First-principles data

| compound | space group | system | theory | remark | result |
|---|---|---|---|---|---|
| C-substituted Pca2₁ HfO2, 3.12% of cation sites | - | stress-free, one quasi-random Hf31CO64 cell | r2SCAN | not checked against measurements | a lattice parameter 5.246 angstrom; cell length b 5.036 angstrom; lattice parameter c 5.062 angstrom |
| Li_Al substitutional defect at the 180° DW on (11-20) in wz-AlN | - | the armchair inversion boundary, charge -2, one defect per 107 Å² of wall, wall moving held flat | PBEsol on r2SCAN+rVV10 geometries | not checked against measurements; uncorrected for its images' field, which can attract the wall | barrier to the wall stepping through the defect in the more favorable direction 1.556 eV; domain-wall step barrier through the defect, harder direction 1.556 eV; overall activation energy for the domain wall to cross the defect, easier direction 2.005 eV; highest overall energy barrier for domain-wall motion past the defect in the harder direction 2.005 eV |
| the transition state of the gas-phase addition MoO2F2 + SiH4 → MoH(O)(SiH3O)F2 | - | singlet path | ωB97X-D3(BJ) | - | absolute frequency of the imaginary mode 357 cm^-1; r(Mo–Si) for the extra bond linking the two reactants 2.83 angstrom; Mo–Si Mayer BO (additional inter-reactant bond) 0.27; Σq_Hirshfeld (atoms of reactant 1) -0.05 e |
| Si–N bond cleavage in Si(NHSiH3)2F-NHSiH3 (silicon nitride cluster model) via acid hydrolysis with aqueous H3O⁺ | - | 3 further explicit waters, etchant at 1 mol/L, associative path | ωB97M-V/SMD//B3LYP-D4 | this method missed its lab check | complexation free energy at 25 °C (reactant complex minus separated reactants) 35.0 kJ mol⁻¹; ΔG‡(TS1) vs. separated reactants (Si–O formation, 25 °C) 46.6 kJ mol⁻¹; Gibbs energy change from the separated reactants to the first intermediate (adduct) at 25 °C 23.9 kJ mol⁻¹; ΔG(separated reactants → TS2) at 25 °C (H transfer) 41.0 kJ mol⁻¹; ΔG(IM2) relative to isolated reactants (adduct, T = 25 °C) 24.0 kJ mol⁻¹; free energy of the third activated complex (H transfer) relative to the sum of the individual reactant free energies at 25 °C 38.1 kJ mol⁻¹ |
| CuAl2 | I4/mcm | free-standing 0.99 nm thick (110) film, 9 atomic layers, both faces Al-terminated and cut 1.35 Å above the next Al layer, with 4.9 F atoms/nm² adsorbed in an ordered layer on the top face, 300 K, current along [001] | PBEsol on rescaled r2SCAN geometries | not checked against measurements | width-normalised ballistic conductance for a chemical potential shift of -0.2 eV 6.97 G₀/nm; width-normalised ballistic conductance for a chemical potential shift of -0.1 eV 7.50 G₀/nm; width-normalised ballistic conductance for a chemical potential shift of +0.1 eV 6.61 G₀/nm; width-normalised ballistic conductance for a chemical potential shift of +0.2 eV 6.24 G₀/nm |
| a-Ga2O3 | - | O atom (neighbours Ga at 1.83 Å (which has 4 O), Ga at 1.93 Å (5 O), Ga at 1.96 Å (4 O); 1.99 Å from the defect) at an O vacancy (charge +1; the missing O was bonded to 3 Ga; nearest metals Ga at 1.6 Å, Ga at 1.9 Å, Ga at 2.3 Å, Ga at 3.0 Å and Ga at 3.7 Å) | HSE06 on r2SCAN geometries | not checked against measurements; a learned potential made the glass; this form is never the stable one in HSE06 | ¹⁷O isotropic hyperfine coupling constant -66.0 MHz; ¹⁷O hyperfine principal value (smallest in magnitude) -56.2 MHz; intermediate-magnitude principal value of the ¹⁷O hyperfine tensor -56.6 MHz; ¹⁷O hyperfine coupling A_zz (largest-magnitude principal value) -85.1 MHz |
| t-phase ZrO2 (space group P42/nmc) with 3.12 cation% Mg and 6.25 cation% Nb | - | stress-free, one quasi-random Zr29Nb2MgO64 cell | r2SCAN | not checked against measurements | shortest pseudocubic lattice parameter 5.082 angstrom; intermediate pseudocubic lattice parameter 5.082 angstrom; maximum pseudocubic lattice parameter 5.228 angstrom |
| atomic S adsorbed on bare Ir(111) | - | coverage 0.98 per nm² | rev-vdW-DF2 | the same calculation in r2SCAN+rVV10 missed its lab check | adsorption energy (negative if bound) -5.49 eV |
| transition state of the gas-phase reaction Hf(MeCp)2(CH3)2 + cyclo[OSiH2OSiH2] → Hf(OSiH2OSiH2CH3)(MeCp)2(CH3) | - | singlet path; second reactant: a molecular model of a siloxane ring of two Si; surface modeled: silica | ωB97X-D3(BJ) | - | Hf-C distance (breaking bond) 2.45 angstrom; Mayer bond order for the Hf-C bond being cleaved 0.75; Si-O distance (breaking bond) 1.70 angstrom; Mayer bond order for the Si-O bond being cleaved 0.87; r(Hf–O) for the bond being formed 2.27 angstrom; Mayer bond order between the bond-forming Hf and O atoms 0.26 |
| Si2N2O | Cmc21 | vacancy of Si, net spin 1 μB at charge -1 and 0 μB at charge -2, in a metastable form at charge -2 | DD-r2SCAN | one charge is never the lowest (negative U) | ΔQ (-1/-2) 1.32 amu^½ Å; largest atomic displacement between the -1 and -2 charge states 0.13 angstrom |
| aqueous half-reaction [RuO2F(OH)(H2O)] + H2O + 2 e⁻ ⇌ [RuF(OH)5]²⁻ | - | - | ωB97M-V/SMD//B3LYP-D4 with 12 explicit outer waters | the method's mean absolute error on like measurements is 0.19 V; a species may have a lower form | standard reduction potential E° versus the standard hydrogen electrode 1.09 V |
| α-cristobalite SiO2(101) with 4.9 single silanols per nm² | - | reaction O-AlCl2* + OH → O-AlCl(OH)* + Cl (ligand's substitution by a radical; following O-H* + AlCl3 → O-AlCl2* + HCl; the grafted Al is bonded to one O and one OH of the surface), 1.63 nm² cell | RPBE//r2SCAN+rVV10 | not checked against measurements; an electron probably moves on adsorption; the surface has already gained unpaired spins | ΔE‡ relative to the adsorbed reactants 0.36 eV; effective activation barrier E_eff (maximum height of any state above any preceding state, desorption included) 0.36 eV |